DFT results

At the ωB97M-V/SMD//B3LYP-D4 level, the intermediate of the SnF3-OSn(OH)3 + H3PO4 reaction (SnO2 cluster model, Sn–O cleavage, in water) (3 further explicit waters, etchant at 1 mol/L, a path on which the metal first binds the new group; at this point: with the bond whole and a new group other than water on the metal) shows a Wiberg bond index of the Sn–O bond to the leaving group of 0.43, an intrinsic atomic orbital (IAO) charge on the Sn center of 2.10 e and a charge of the departing O atom in the intrinsic atomic orbital basis of -0.85 e.
According to ωB97M-V/SMD//B3LYP-D4, the second intermediate in the aqueous cleavage of the Sn-O bond of Sn(OH)3-OSn(OH)3 (a cluster model of SnO2) by oxalic acid (3 further explicit waters, etchant at 1 mol/L, a path on which the metal first binds the new group; at this point: with the bond whole and a new group other than water on the metal) has a Wiberg bond index of the Sn–O bond to the leaving group of 0.38.
At the ωB97M-V/SMD//B3LYP-D4 level, the first transition state for aqueous cleavage of the Sn-O bond in SnF3-OSn(OH)3, a cluster model of SnO2, by H2O2 with its O-O bond intact (3 further explicit waters, etchant at 1 mol/L, a path on which the metal first binds the new group; at this point: Sn-O forms) shows a Wiberg bond index of the Sn–O bond to the leaving group of 0.70, an intrinsic atomic orbital (IAO) charge on the Sn center of 2.05 e, a charge of the departing O atom in the intrinsic atomic orbital basis of -1.03 e and a Sn-O WBO (bond being formed) of 0.07.
At the ωB97M-V/SMD//B3LYP-D4 level, the third transition state in the aqueous cleavage of the Sn-O bond of Sn(OH)3-OSn(OH)3 (a cluster model of SnO2) by HF2⁻ (2 further explicit waters, etchant at 1 mol/L, a path on which the metal first binds the new group; at this point: Sn-O breaks) shows a Wiberg bond index of the Sn–O bond to the leaving group of 0.05, an intrinsic atomic orbital (IAO) charge on the Sn center of 2.03 e and a charge of the departing O atom in the intrinsic atomic orbital basis of -0.90 e.